one H2 molecule on free-standing monolayer 1H-MoS2 with a vacancy of one Mo and three of its S neighbours (cut from the upper face); HSE06-D3(BJ) on r2SCAN+rVV10 geometries (remark: r2SCAN+rVV10 missed its lab check on the few such cases measured; the defect has reconstructed, with an atom moved to another site; one such state, which may not be the lowest); energy with respect to the free gas in the chemisorbed configuration: 0.037 eV